First-principles data

PBE+D2 run on MoSeTe (No. 187), vanadium dopant on a Mo site (next to 6 Se), 12.5% V substitution (remark: doubtful) finished: calculated maximum gap around the Fermi energy = 0.523 eV
PET-OMat-S (machine-learned potential) run on CuAu-I Ga0.5Al0.5As, Sn dopant on a Ga site, on 1 of 8 sublattice sites finished: energy of substitution = 0.85 eV
GGA-PBE run on copper monoxide (No. 131), neutral O vacancy defect, 32-atom host supercell finished: average outward movement of the atoms coordinating the defect site = -0.149 Å, largest displacement of a host atom = 0.153 Å
GGA-PBE run on γ-lithium aluminium oxide, neutral Al vacancy defect, vs. pure elements, 32 atoms/cell (remark: doubtful: it includes the strain energy of another functional's geometry) finished: defect formation enthalpy ΔH_f = 12.55 eV
r²SCAN run on Pt2SeSTe2, 2D sheet (remark: doubtful) finished: electron affinity χ = 5.07 eV
optB86b-vdW run on FeNiTe2 (No. 164) finished: mean density of states in a window of roughly ±0.2 eV centred on E_F = 0.940 states/eV per atom, Fermi-surface average of v_F = 3.038 10⁵ m/s
HSEsol run on bismuth oxyselenide (No. 139) finished: calculated E_gap = 0.97 eV
MACE-MPA-0+D3(BJ) (machine-learned potential) run on YSc7In4N12 (I4mm) finished: bulk modulus B_0 = 188 GPa
PBE+D3(BJ) run on ReSTe (No. 186), 2D sheet, thickness of 3 layers finished: calculated E_gap = 0.00 eV
optB88-vdW run on PbGe (No. 216), (110) surface plane, 11.4-Å-thick slab (remark: doubtful) finished: mean density of states in a window of roughly ±0.2 eV centred on E_F = 0.262 states/eV per atom
PET-OMat-S (machine-learned potential) run on Y6InAlN8 (No. 12), neutral Li interstitial, vs. pure elements, 32 atoms/cell finished: defect formation enthalpy ΔH_f = 2.52 eV
LDA run on PAsO4 (Pnma), sheet, 2 layers finished: electron affinity χ = 4.83 eV
r²SCAN run on tetragonal barium molybdate(VI) (remark: doubtful: it includes the strain energy of another functional's geometry) finished: heat of formation = -2.78 eV per atom; vs observed: formation enthalpy = -370 kcal/mol (298 K)
r²SCAN run on Cs2GeI6 (No. 225), (111) surface plane, 6.5-Å-thick slab finished: ionization potential = 5.75 eV
GGA-PBE run on ceria (ceric oxide), Cl dopant on an O site, on 1 of 16 sublattice sites finished: total spin moment m_s of the cell = 1 μ_B, highest spin moment of any atom = 0.149 μ_B
r²SCAN run on NbW2Mo2 (No. 107), neutral W vacancy defect (14-fold site), 25-atom host supercell finished: mean density of states in a window of roughly ±0.4 eV centred on E_F = 0.577 states/eV per atom